Nb2Mo3(11-20) surface (R-3m), 9.0 Å thick
functional: r²SCAN+rVV10
electronic density of states near the Fermi level (within about 0.2 eV): 0.721 states/eV per atom

diyttrium carbide(11-20) surface (P-3m1), 8.9 Å thick
functional: MS-B86bl
electronic density of states near the Fermi level (within about 0.2 eV): 0.768 states/eV per atom

Ge2Si2C(100) surface (Imm2), 7.1 Å thick
functional: GGA-PBEsol
remark: doubtful: the cells may differ in a second way, such as a distortion that only some of them made, so their differences needn't come from the stated change
electronic density of states near the Fermi level (within about 0.2 eV): 0.222 states/eV per atom

ScNiGa2(001) surface (Cmcm), 12.8 Å thick
functional: vdW-DF2
electronic density of states near the Fermi level (within about 0.2 eV): 0.601 states/eV per atom

BaNi2SnSb (P4/nmm)
functional: r²SCAN
remark: doubtful
electronic density of states near the Fermi level (within about 0.2 eV): 0.580 states/eV per atom

ZrTiB4(11-20) surface (P6/mmm), 4.6 Å thick
functional: HSE12s
remark: doubtful
electronic density of states near the Fermi level (within about 0.2 eV): 0.300 states/eV per atom

Sc4RhPd2Ag (R-3m), (10-10) surface, 6.7 Å film
functional: r²SCAN
electronic density of states near the Fermi level (within about 0.2 eV): 0.750 states/eV per atom

Ag4Zn5, (100) surface slab, slab thickness ca. 8 Å, Miller indices {110} in the underlying cubic lattice, Au substitution at the outermost Ag positions
functional: GGA-PBEsol
electronic density of states near the Fermi level (within about 0.2 eV): 0.358 states/eV per atom

lithium ozonide(010) surface (Imm2), 12.4 Å thick
functional: TASK
electronic density of states near the Fermi level (within about 0.2 eV): 0.196 states/eV per atom

LaPtAlSi2(100) surface (I4mm), 13.0 Å thick
functional: r²SCAN
electronic density of states near the Fermi level (within about 0.2 eV): 0.282 states/eV per atom

SnGe3 (Imm2)
functional: HSE
electronic density of states near the Fermi level (within about 0.2 eV): 0.015 states/eV per atom

MoCr, (010) film, about 11 Å thick ({110} on the underlying cubic axes), with Ti for the outermost Cr
functional: SOGGA
electronic density of states near the Fermi level (within about 0.2 eV): 0.850 states/eV per atom

ZrNiGe (P63mc), (11-20) surface, 4.1 Å film
functional: GGA-PBEsol
electronic density of states near the Fermi level (within about 0.2 eV): 0.640 states/eV per atom

TiSe, (11-20) film, about 8 Å thick, with Te for the outermost Se
functional: r²SCAN
electronic density of states near the Fermi level (within about 0.2 eV): 0.796 states/eV per atom

In4SnTe5 (I4/mmm), (001) surface, 15.5 Å film
functional: GGA-PBEsol
electronic density of states near the Fermi level (within about 0.2 eV): 0.445 states/eV per atom

Sc5ZrAu4 (P4/mmm)
functional: HSE
electronic density of states near the Fermi level (within about 0.2 eV): 0.595 states/eV per atom